ωB97M-V//ωB97X-D3(BJ) run on electron-impact ion-pair formation from gas-phase PCl2(NCO) giving PCl(NCO)⁺ and Cl⁻ (remark: not checked against measurements) finished: thermochemical onset at 0 K = 7.82 eV
CCSD(T)//ωB97X-D3(BJ) run on electron-impact ion-pair formation from gas-phase AlBr3(C2H4) giving AlBr2(C2H4)⁺ and Br⁻ (remark: not checked against measurements) finished: thermochemical onset at 0 K = 7.46 eV
PBEsol run on perovskite SrTiO3 with 1 Hf for Ti in 4 formula units, (110) film at +2% biaxial strain, space group P1, pseudocubic axes a ≤ b (remark: not checked against measurements; for one orientation of the dopants; the cell is polar, so this may be a frozen ferroelectric's response; omits the quantum motion that keeps real SrTiO3 non-polar; includes local shifts around the defects) finished: ionic polarisation (point-charge model, formal valences) = 17.2 μC/cm²
ωB97X-D3(BJ) run on gaseous Al(EtCp), name: (ethylcyclopentadienyl)aluminium finished: shortest centre–ligand Al–C bond distance = 2.316 angstrom, maximum Al–C distance (central atom to ligand) = 2.332 angstrom
HSE06 run on monoclinic zirconium dioxide, As_O defect, charge 0, spin 1/2, on the O site with 3 Zr at a mean 2.09 Å, about C1 symmetry, nucleus: O with 4 Zr at 2.18 to 2.27 Å, 2.81 Å from the atom with the most spin (remark: this charge is never the stable one) finished: ¹⁷O principal hyperfine coupling constant (smallest in magnitude) = -30.8 MHz, principal component of A(¹⁷O) with the second-largest magnitude = -30.8 MHz, ¹⁷O principal hyperfine coupling constant (largest in magnitude) = -60.5 MHz, core spin-polarisation contribution to A_iso(¹⁷O) = 7.92 MHz
r²SCAN ΔSCF run on amorphous InGaZnO4 with a low mass density of 5.53 g cm⁻³, O atom (neighbours Ga at 1.83 Å (which has 4 O), Ga at 1.87 Å (3 O), Zn at 1.90 Å (4 O); 3.48 Å from the defect) at an O vacancy (charge 0; the missing O was bonded to 3 In and 1 Ga; nearest metals In at 1.5 Å, Ga at 1.8 Å, In at 2.6 Å, In at 2.7 Å and Ga at 3.2 Å) (remark: not checked against measurements; a learned potential made the glass; includes a lasting rearrangement of the glass) finished: O 1s core-level binding energy shift relative to the O average in the defect-free film = 0.02 eV
PBEsol on r²SCAN geometries run on Cu on Ru's site in amorphous Ru70Ta30, mean over sites (remark: the same calculation in r2SCAN missed its lab check; a learned potential made the glass; sites were chosen for an easy hop of the host's atom) finished: ΔQ relative to Ru self-diffusion (ΔEm − Eb, vacancy mechanism, Eb > 0 for attraction) = -0.21 eV
B2GP-PLYP-D3(BJ)//ωB97X-D3(BJ) run on fragmentation of a free GaCl molecule into Ga⁺ + Cl⁻ by inelastic electron scattering (remark: not checked against measurements) finished: thermochemical onset at 0 K = 7.18 eV
binary-encounter-Bethe (BEB) theory on Hartree-Fock orbitals with an ωB97M-V threshold run on gaseous GaCl2, name: gallium dichloride finished: σ_max (total electron-impact ionization) = 9.04 Å²
HSE06 run on O-vacancy defect near the interface between Al2O3 and GaN(0001), 1.7 Å into the amorphous Al2O3 from interface 2, the N face, (000-1), of GaN against Al2O3, at a site bonded to 3 Al, Fermi level at the VBM of GaN, against O2 molecules (remark: one site in one model; the defect moves or rebonds away from this site; not checked against measurements) finished: E_form(q = 0) = 6.13 eV
CCSD(T)//ωB97X-D3(BJ) run on the gas-phase dissociative ionization e⁻ + AlEtCl2 → AlCl2 + C2H5⁺ + 2 e⁻ (remark: not checked against measurements) finished: thermochemical onset at 0 K = 11.45 eV
RPBE on PBEsol geometries run on tungsten (No. 229), substitutional Si on the W site at the 1/2⟨111⟩ edge dislocation, Burgers vector 1/2⟨111⟩, line along ⟨112⟩, glide plane (110), one defect per 7.7 Å of line (remark: the same calculation in r2SCAN missed its lab check) finished: dislocation binding energy Eb (Eb > 0 means attraction) = 1.40 eV
HSE06-D3(BJ)//r²SCAN+rVV10 run on amorphous SiO2 with 4.1×10¹⁴ OH/cm², tricarbonyl(2,3-dimethylbutadiene)ruthenium adsorbed on a full inhibitor layer of acetic acid (bound by AcOH + OH* → C2H3O2* + H2O; 3.4 per nm²), less one molecule per cell,, 1.45 nm² cell (remark: not checked against measurements; one patch of a glass that a learned potential made; the slab has a lower form) finished: energy of molecular adsorption, with negative values meaning bound = -0.76 eV
ωB97X-D3(BJ) run on gas-phase reaction MoO2Br2 + H2O2 → MoO2(OOH)Br + HBr finished: first reactant's reacting Mo–Br bond length = 2.38 angstrom, Mo-Br Mayer BO (reacting bond, reactant 1) = 1.03, first reactant's Hirshfeld charge on molybdenum = 0.83 e, second reactant's reacting H–O bond length = 0.97 angstrom, Mayer bond order of the reacting H-O bond in the second reactant = 0.98
rev-vdW-DF2 run on Si(CH3)3(OC(CH3)(CHC(CH3)(O)))/Ir(111) adsorption system (remark: this method missed its lab check on binding energies) finished: Gibbs free energy change on adsorption (harmonic) at 200 °C and 10 Pa = -0.55 eV, Gibbs free energy change on adsorption (harmonic) at 300 °C and 10 Pa = -0.20 eV, Gibbs free energy change on adsorption (harmonic) at 400 °C and 10 Pa = 0.14 eV
r²SCAN+rVV10//rev-vdW-DF2 run on reaction N2* → 2 N* on Al-terminated θ-CuAl2(001) (remark: the same calculation in rev-vdW-DF2 missed its lab check) finished: ETS − E(gas-phase reactant) = 0.27 eV